DFT results

| compound | space group | system | lab value | theory | remark | result |
|---|---|---|---|---|---|---|
| reaction ScBr3* + AlI2* → AlBrI2* + ScBr2* on the Al/Sc-terminated Al3Sc(111) surface | - | - | - | optB88-vdW//rev-vdW-DF2 | this method puts whole depositions too far uphill | ΔE_rxn (species adsorbed separately) 0.74 eV |
| uncovered TiN(100) vs. amorphous Si3N4 functionalized with NH2 at 4.3/nm² and NH at 4.3/nm² | - | initial uptake of bis(ethylcyclopentadienyl)ruthenium after the inhibitor 3-hexyne (100 Pa; a full layer wherever it stays), partial pressure of the precursor: 10 Pa | - | transition-state theory on rev-vdW-DF2//r2SCAN+rVV10 (no better than guessing on published processes) | this method missed its lab check on sticking probabilities; first steps on ideal surfaces, not a film's selectivity; one patch of a glass that a learned potential made; the limits are for a further step that takes 1 s or no time; the slab has a lower form; this approach missed its lab check on selectivity; uptake on Si3N4 is rough; uptake on TiN(100) may be too low | lower limit of the base-10 logarithm of the rate of uptake on TiN(100) relative to that on Si3N4 at 150 °C 14.8; lower limit of the base-10 logarithm of the rate of uptake on TiN(100) relative to that on Si3N4 at 250 °C 12.1; upper-bound log10 uptake-rate ratio TiN(100)/Si3N4 at 150 °C 18.7; upper-bound log10 uptake-rate ratio TiN(100)/Si3N4 at 250 °C 15.2 |
| bimolecular gas-phase exchange In(CH3)3 + SiH(CH3)3 → InH(CH3)2 + Si(CH3)4 | - | - | - | transition-state theory with Eckart tunneling on r2SCAN-D4//ωB97X-D3(BJ) | not checked against measurements | decadic logarithm of the reaction rate constant in cm³ per molecule per second at 100 °C in the high-pressure limit -33.3; decadic logarithm of the reaction rate constant in cm³ per molecule per second at 200 °C in the high-pressure limit -29.6; decadic logarithm of the reaction rate constant in cm³ per molecule per second at 300 °C in the high-pressure limit -27.1; decadic logarithm of the reaction rate constant in cm³ per molecule per second at 400 °C in the high-pressure limit -25.4 |
| sixfold-coordinated site on GaF3(01-12) | - | reaction Ga(acac)* + 2 F* → Ga vacancy + GaF2(acac)(g) at a top Ga atom (originally bonded to 6 F), surface unit cell of 2.01 nm² | - | RPBE//r2SCAN+rVV10 | not checked against measurements | energy to desorb the etch product 1.50 eV |
| polar Pca2₁ phase of ZrO2 with 12.5 cat.% Lu and compensating vacancies on 3.12% of O sites | - | fully relaxed, single Zr28Lu4O62 SQS | - | r2SCAN+rVV10 | not checked against measurements | average ion-clamped dielectric constant ε_∞ 4.89 |
| BN | F-43m | interstitial Mg, charge +2, no free-carrier scattering, 1e20 defects/cm³ | - | PBEsol (partly with r2SCAN force constants) + T-matrix and Boltzmann transport | the same calculation in r2SCAN missed its lab check on dopants that give free carriers; the defect's scattering is probably a little low; from a small supercell, whose images affect the defect strongly | lattice thermal conductivity (LTC) at T = 200 K 552 W/m·K; lattice thermal conductivity (LTC) at T = 400 K 249 W/m·K; lattice thermal conductivity (LTC) at T = 600 K 208 W/m·K |
| initially bare α-Al2O3(0001), after adsorbing 7.3 HF per nm² | - | removal of one surface atom as AlF3(g), 1.37 nm² cell | - | HSE06//r2SCAN+rVV10 | not checked against measurements; a rebuilt layer, which a real surface needn't reach; an upper bound | E_removal (easiest site found, any ligands from the surface) 3.89 eV |
| dissociation of adsorbed SiH3CH2CHCH2 into adsorbed SiH2CH2CHCH2 and an adsorbed H atom on Si-terminated MnP-type RhSi(011) (axes b < a < c) | - | - | - | RPBE//rev-vdW-DF2 | it probably has a faster way to split; the saddle is mainly another motion than the bond's breaking | E_TS − E_IS, with the adsorbed reactant as initial state 0.35 eV; E_TS − E(gas-phase reactant) 0.25 eV |
| gaseous SnHI | - | name: hydridoiodotin | - | ωB97M-V//ωB97X-D3(BJ) | not checked against measurements | vertical IE 8.83 eV; adiabatic IE 8.69 eV; EA_adiab 1.60 eV |
| N on O's site in amorphous In2O3 | - | at an O site originally bonded to In at 2.04 Å, In at 2.05 Å, In at 2.10 Å, Fermi level at the conduction band minimum, against ½N2 and ½O2 | - | r²SCAN | a learned potential made the glass; not checked against measurements, and a related check on crystals missed; one site in one model; may include the glass's own relaxation | ΔE_f (charge +1) 4.15 eV; ΔE_f (charge -1) 4.37 eV |
| amorphous SiO2 with 4.1 OH per nm² | - | H2 adsorbed on a full inhibitor layer of HCOOH (bound by HCOOH + OH* → CHO2* + H2O; 4.1 per nm²), 1.45 nm² cell, gas at 10 Pa | - | transition-state theory on r2SCAN+rVV10 | this method missed its lab check on layers' densities and losses; one patch of a glass that a learned potential made; the slab has a lower form | base-10 logarithm of the equilibrium fractional coverage of the intact adsorbate at 250 °C, without reactions -7.7 |
| amorphous SiO2 (OH/Si = 1/6, modeled as Si36O75H6) | - | reaction Si-O + NH3 → Si-NH2 + H-O of one molecule with one Si-O bond, product of attack on a representative 1.61 Å Si–O bond, attacked Si initially coordinated by 4 O, leaving O by 2 Si at 156° to that bond | - | r2SCAN+rVV10 | the glass is a bond-switching model | Si–O distance (attacked atom to leaving atom) 3.17 angstrom; separation between the Si under attack and the incoming molecule's N 1.70 angstrom; distance d(N–H) between the molecule's N and the H being transferred 1.84 angstrom; distance d(O–H) between the leaving and transferred atoms 0.98 angstrom |
| Si5V6 | Ibam, No. 72 | - | formation enthalpy = -542 kJ/mol (298 K, Knudsen effusion mass spectrometry) | r2SCAN+rVV10//rev-vdW-DF2 | - | formation energy -0.59 eV per atom |
| gaseous ZrF4(CO) | - | name: carbonyltetrafluorozirconium | - | r2SCAN-D4//ωB97X-D3(BJ) | not checked against measurements | vertical IE 13.03 eV; EA_adiab 1.34 eV; negative-ion vertical detachment energy 2.49 eV |
| gaseous trimethyl(methylcyclopentadienyl)platinum (Pt(MeCp)Me3) | - | C atom (bonded to H, 2 C and Pt; C-C 1.43 Å, C-Pt 2.33 Å; one of 2 alike), isolated-molecule calculation | - | RPBE ΔSCF on r2SCAN+rVV10 geometries | its lab check passed, but lacked some of these elements | vacuum-referenced C 1s core-level binding energy calibrated against one experimental peak 289.91 eV; ΔE_B(C 1s) relative to C bound to 4 H in CH4(g) -0.93 eV |
| isolated system of one neutral vanadium atom and one neutral arsenic atom | - | V → As (at rest), vs. E_lab, classical scattering on the repulsive part of V(r), lowest state found | - | scalar-relativistic r2SCAN | not checked against measurements | S_n(E = 168 eV) 304 eV Å²; S_n(E = 504 eV) 557 eV Å²; S_n(E = 1680 eV) 935 eV Å²; S_n(E = 5040 eV) 1420 eV Å² |